Calculated properties

formula & symmetry & theory & result \\
\hline
NiTaO4 & P2/c & r2SCAN+U & mean Bader atomic volume of nickel 7.6 Å^3; mean Bader atomic volume of tantalum 9.1 Å^3; mean Bader atomic volume of oxygen 11.4 Å^3 \\
V4Mo2Ge3C3 & C2/c & DFT (r2SCAN) & mean Bader atomic volume of vanadium 8.9 Å^3; mean Bader atomic volume of molybdenum 13.1 Å^3; mean Bader atomic volume of germanium 17.9 Å^3; mean Bader atomic volume of carbon 10.4 Å^3 \\
Zr2FeRh & P4/mmm & DFT (r2SCAN) & mean Bader atomic volume of zirconium 14.1 Å^3; mean Bader atomic volume of iron 17.9 Å^3; mean Bader atomic volume of rhodium 22.3 Å^3 \\
LiCa3SbO6 & R-3c & DFT (r2SCAN) & mean Bader atomic volume of lithium 3.3 Å^3; mean Bader atomic volume of calcium 11.9 Å^3; mean Bader atomic volume of antimony 8.5 Å^3; mean Bader atomic volume of oxygen 15.0 Å^3 \\
TiMoGa & I4/mmm & DFT (r2SCAN) & mean Bader atomic volume of titanium 11.6 Å^3; mean Bader atomic volume of molybdenum 16.8 Å^3; mean Bader atomic volume of gallium 19.8 Å^3 \\
C10H12ClNO3 & P21 & r2SCAN+rVV10 & mean Bader atomic volume of carbon 8.5 Å^3; mean Bader atomic volume of hydrogen 5.7 Å^3; mean Bader atomic volume of oxygen 15.4 Å^3; mean Bader atomic volume of nitrogen 13.5 Å^3; mean Bader atomic volume of chlorine 29.8 Å^3 \\
ScZr3Zn6 & P21/m & DFT (r2SCAN) & mean Bader atomic volume of scandium 11.6 Å^3; mean Bader atomic volume of zirconium 16.6 Å^3; mean Bader atomic volume of zinc 18.9 Å^3 \\
Ta2Nb3 & Fmmm & DFT (r2SCAN) & mean Bader atomic volume of tantalum 18.3 Å^3; mean Bader atomic volume of niobium 17.9 Å^3 \\